1. MnFe₃B₄ (manganese iron boride) (Pmm2, orthorhombic), Fe-site Zn (Zn_Fe) (site 3 of 3), site fraction 1/12: HSE (remark: doubtful: it includes the strain energy of another functional's geometry) ΔE_sub 2.44 eV
2. PtTiS₂Se₂ (Pm, monoclinic), Se-site I (I_Se) (next to 1 Pt and 2 Ti), site fraction 1/8: PET-MAD-S 1.6 (machine-learned potential) (remark: doubtful: it includes the strain energy of another functional's geometry) ΔE_sub 0.22 eV
3. PtNiCu₂Al₆ intermetallic (Cm, monoclinic), Pt-site Mn (Mn_Pt), site fraction 1/4: r2SCAN+rVV10 (remark: doubtful: it includes the strain energy of another functional's geometry) ΔE_sub 2.45 eV
4. hexagonal AlCsF₄, Al-site Sn (Sn_Al), site fraction 1/6: DFT-LDA (remark: doubtful: it includes the strain energy of another functional's geometry) ΔE_sub 6.65 eV
5. Cu3PSe4 (Pmn21), Cd substituting for Cu (site 1 of 2), 1 in 12: BEEF-vdW (remark: doubtful: it includes the strain energy of another functional's geometry) ΔE_sub 0.02 eV
6. chalcopyrite SnCdP₂, Cd-site Ga (Ga_Cd), site fraction 1/8: HSE ΔE_sub 0.60 eV
7. Ti₅C₄N (R-3m, rhombohedral), N-site P (P_N), site fraction 1/4: SevenNet-0 (machine-learned potential) ΔE_sub 2.46 eV
8. CdHg6Te7 (Cm), As substituting for Te (site 6 of 7), 1 in 21: PET-OMat-S (machine-learned potential) ΔE_sub 0.87 eV
9. CdHgZn₂Te₄ (cadmium mercury zinc telluride) (Pmm2, orthorhombic), Zn-site Mg (Mg_Zn), site fraction 1/8: GGA-PBEsol ΔE_sub -0.84 eV
10. EuBrI (Pnma, orthorhombic), Br-site Cl (Cl_Br), site fraction 1/8: r²SCAN ΔE_sub -0.45 eV
11. rock-salt InTe, In-site Zn (Zn_In), site fraction 1/16: r²SCAN (remark: doubtful) ΔE_sub 0.28 eV
12. Ga₂AlSb₃ (gallium aluminum antimonide) (Pmm2, orthorhombic), Ga-site Cd (Cd_Ga) (site 2 of 3), site fraction 1/8: PBEsol+D3(BJ) (remark: doubtful: it includes the strain energy of another functional's geometry) ΔE_sub 0.75 eV
13. Au₄Cu₅ intermetallic (I4/mmm, tetragonal), Cu-site Pt (Pt_Cu) (next to 6 Au and 6 Cu), site fraction 1/15: DFT-LDA (remark: doubtful: it includes the strain energy of another functional's geometry) ΔE_sub -0.09 eV
14. Ca₄In₂O (calcium indium oxide) (I4₁/amd, tetragonal), Ca-site Pb (Pb_Ca) (13-fold site), site fraction 1/16: DFT-LDA (remark: doubtful: it includes the strain energy of another functional's geometry) ΔE_sub 1.18 eV
15. orthorhombic TiCaO₃ (Pnma, orthorhombic), Ti-site Zr (Zr_Ti), site fraction 1/8: GGA-PBEsol ΔE_sub -0.33 eV
16. MoPd6Al (P4/mmm), Pb substituting for Mo, 1 in 4: HSE (remark: doubtful: it includes the strain energy of another functional's geometry) ΔE_sub -1.48 eV